We ran r²SCAN+rVV10 on a rearranged form of amorphous SiO2 with OH, after adsorbing 2.8 HF per nm² (1.45 nm² cell) (remark: a rebuilt layer, which a real surface needn't reach; one patch of a glass that a learned potential made) and found that its average Bader charge on surface O atoms with 1 added H, after surface modification is -1.34 e. We ran r²SCAN+rVV10 on the GaN(0001) surface precovered with 3/4 ML OH and 1/4 ML H$_{2}$O atop Ga, with 3.8 HF per nm² then adsorbed (1.05 nm² cell) (remark: a rebuilt layer, which a real surface needn't reach; the polar slab has an unscreened field; the starting surface has a lower form) and found that its average Bader charge on surface N atoms with 1 added H, after surface modification is -1.49 e, its starting mean length of the surviving N–Ga back bonds at surface N to which 1 added H will be bonded is 1.937 Å and its mean d(N–Ga) of intact back bonds, post-modification, surface N with 1 added H is 1.944 Å. When initially bare NiAl(110), after adsorbing 26.0 O per nm² (0.92 nm² cell) is calculated with r²SCAN+rVV10 (remark: a rebuilt layer, which a real surface needn't reach), the average Bader charge on surface Ni atoms with 1 added O, after surface modification is -0.02 e.